Calculated properties

At the PBE+D3(BJ) level, beta-Si3N4 (P63/m starting geometry) (remark: doubtful: it includes the strain energy of another functional's geometry) shows a ΔE (vs. I-43d phase) of -74.29 meV atom⁻¹.
At the DFT (LDA) level, spinel Sn3N4 [Fd-3m] (remark: doubtful: it includes the strain energy of another functional's geometry) shows a ΔE (vs. I-43d phase) of -168.5 meV atom⁻¹.
At the PBE+D3(BJ) level, γ-Ge3N4 shows a ΔE (vs. I-43d phase) of -1.33 meV atom⁻¹.